TaGe2 (P4/nmm) | r²SCAN | average Bader volume of Ta 15.1 Å3 | average Bader volume of Ge 17.8 Å3
Mg2AgAl (Cmcm) | r²SCAN | average Bader volume of Mg 7.1 Å3 | average Bader volume of Ag 37.5 Å3 | average Bader volume of Al 23.8 Å3
KMgI2Cl (P21/m) | r²SCAN+rVV10 | average Bader volume of K 22.2 Å3 | average Bader volume of Mg 6.4 Å3 | average Bader volume of I 49.5 Å3 | average Bader volume of Cl 36.5 Å3
MoCo2Ru (P4/mmm) | r²SCAN | average Bader volume of Mo 12.9 Å3 | average Bader volume of Co 11.1 Å3 | average Bader volume of Ru 14.9 Å3
Zr4PdCu3 (Pmm2) | r²SCAN | average Bader volume of Zr 16.0 Å3 | average Bader volume of Pd 22.8 Å3 | average Bader volume of Cu 18.9 Å3
ZnAlON (Pca21) | r²SCAN | average Bader volume of Zn 12.0 Å3 | average Bader volume of Al 3.7 Å3 | average Bader volume of O 16.1 Å3 | average Bader volume of N 16.2 Å3
CaPt2Ga2 (P4/nmm) | r²SCAN | average Bader volume of Ca 13.5 Å3 | average Bader volume of Pt 25.1 Å3 | average Bader volume of Ga 14.5 Å3
Mn3CrO6 (R-3) | r²SCAN+U | average Bader volume of Mn 8.3 Å3 | average Bader volume of Cr 7.4 Å3 | average Bader volume of O 11.7 Å3
Sr6N3BrF2 (P-3m1) | r²SCAN | average Bader volume of Sr 18.8 Å3 | average Bader volume of N 21.8 Å3 | average Bader volume of Br 35.0 Å3 | average Bader volume of F 17.2 Å3
BaFeNpO5 (C2/c) | r²SCAN+U | average Bader volume of Ba 24.5 Å3 | average Bader volume of Fe 12.6 Å3 | average Bader volume of Np 14.1 Å3 | average Bader volume of O 15.5 Å3
Ag4AuZn2 (Pbam) | r²SCAN | average Bader volume of Ag 17.8 Å3 | average Bader volume of Au 21.5 Å3 | average Bader volume of Zn 12.6 Å3
zavaritskite (BiOF) | r²SCAN | average Bader volume of Bi 17.5 Å3 | average Bader volume of O 14.0 Å3 | average Bader volume of F 14.1 Å3
Ba2CeThP4 (P2/m) | r²SCAN+rVV10 | average Bader volume of Ba 27.9 Å3 | average Bader volume of Ce 20.5 Å3 | average Bader volume of Th 22.9 Å3 | average Bader volume of P 33.7 Å3
C10H6BrN3S (P-1) | r²SCAN+rVV10 | average Bader volume of C 10.4 Å3 | average Bader volume of H 6.5 Å3 | average Bader volume of N 12.6 Å3 | average Bader volume of S 24.2 Å3 | average Bader volume of Br 35.7 Å3
AgZn2Ga8 (P-1) | r²SCAN | average Bader volume of Ag 18.8 Å3 | average Bader volume of Zn 15.4 Å3 | average Bader volume of Ga 18.0 Å3
Li3BiMg2O6 (C2/m) | r²SCAN | average Bader volume of Li 3.1 Å3 | average Bader volume of Bi 12.0 Å3 | average Bader volume of Mg 4.5 Å3 | average Bader volume of O 14.8 Å3